Calculated properties

amorphous mixed oxide of indium, gallium and zinc in the atomic proportions 1:4:1, O atom (bonded to 1 In, 2 Ga and 1 Zn; 3.12 Å from the defect) at interstitial H (charge -1; as H on metal; nearest metals In at 1.8 Å, Ga at 2.2 Å, Ga at 2.5 Å, Ga at 2.7 Å and In at 2.8 Å); DFT (r2SCAN) (remark: such values missed their lab check; a learned potential made the glass; usually not the lowest form at this charge; includes a lasting rearrangement of the glass); electric quadrupole coupling constant C_Q of the O-17 nucleus 2.87 MHz; electric-field-gradient (EFG) asymmetry η 0.64